Compound & Symmetry & Case & Method & Remark & Result \\
\hline
Sn_W–V_S complex in free-standing monolayer 2H-WS2 & - & - & r2SCAN+rVV10 & not checked against measurements & binding energy Eb (isolated defects minus complex) for neutral defects 1.25 eV \\
hydroxyl-terminated monoclinic HfO2(-111) with 2.3 terminal and 2.3 bridged OH per nm² & - & band of the torsion of OH bonded to Hf (mixed with the Hf-O stretch of OH bonded to Hf; one mode per cell) at the reacting site before the step OH* + aniline → NHPh* + H2O, simulation cell of 1.3 nm² & GGA-PBEsol & not checked against measurements & IIR per cell (E ⊥ surface) 39 km/mol \\
NbAs & I41md & free-standing 0.59 nm thick (001) film, 4 atomic layers, unlike faces with the top one Nb-terminated, with 8.3 H atoms/nm² adsorbed in an ordered layer on the top face, 300 K, current along the more conductive in-plane <100> axis & RPBE on rescaled r2SCAN geometries & not checked against measurements; functionals differ widely on its moments & ballistic conductance per unit width at E − EF = -0.2 eV 4.17 G₀/nm; ballistic conductance per unit width at E − EF = -0.1 eV 3.75 G₀/nm; ballistic conductance per unit width at E − EF = +0.1 eV 3.25 G₀/nm; ballistic conductance per unit width at E − EF = +0.2 eV 3.16 G₀/nm \\
clean NiSi(010) (Pnma setting, b the shortest axis) & - & C atom (in C8H13Pt; bonded to 3 C and Pt) of reacted Pt(MeCp)Me3 (split into C8H13Pt (on Si) and CH3 (on Si)), adsorbate coverage of 0.89 per nm² & r2SCAN on r2SCAN+rVV10 geometries & the thin slab distorts; the surface is metastable, as it has a lower form; other products may be lower; a charge-transfer final state, so the main line may lie higher & q_Bader(C) with the core hole (hole charge included) -1.21 e; adsorbate's uptake of Bader electrons in response to core ionisation (overstates the charge transfer) 0.66 \\
gas-phase reaction In(Me-amd) + H2O → In(OH) + HMe-amd & - & Me-amd: N,N'-dimethylacetamidinato & PBE0-D3(BJ) & not checked against measurements; the saddle lies below the separated products; the reactants first form a complex; the barrier from the reactants' complex may be much higher & single-step enthalpy barrier at 298 K from separated reactants -29.4 kJ mol⁻¹; entropy change from separated reactants to the transition state of one step (298 K, 1 bar) -163 J/(mol K) \\
Si-N cleavage reaction in the SiN_x wet etch by aqueous H3PO4 (model cluster Si(NH2)(OH)2-N(SiH3)2) & - & associative pathway, 3 additional explicit waters, etchant concentration 1 mol/L & ωB97M-V/C-PCM//B3LYP-D4 & this method missed its lab check & relative Gibbs energy of the post-reaction complex (25 °C, separated reactants as zero) -14.8 kJ mol⁻¹ \\
amorphous Si3N4 with 4.3×10¹⁴ cm⁻² NH2 and 4.3×10¹⁴ cm⁻² NH & - & reaction C3H8Cl2NSi* + H* → C3H9Cl2NSi at a full inhibitor layer of trichloro(propyl)silane (bound by Si(nPr)Cl3 + H* → SiC3H7Cl2* + HCl; 2.6 per nm²), supercell area of 1.16 nm² & transition-state theory on ωB97M-V//r2SCAN+rVV10 & r2SCAN+rVV10 missed its lab check on layers' densities and losses; its edge-sharing tetrahedra may be unusually reactive; one patch of a glass that a learned potential made; the slab has a lower form & forward Arrhenius activation energy at 250 °C 2.85 eV; lg(k_forward/s⁻¹) at 250 °C -14.0 \\
aqueous reaction with reactants Br2 and Si(OH)3(SiH3) and products SiBr(OH)3 and SiH3Br & - & 1 mol dm⁻³ in pure water, undissociated forms, no explicit solvent & ωB97M-V/C-PCM//B3LYP-D4 & checked against only a few measurements & ΔrG(25 °C) -300.3 kJ mol⁻¹ \\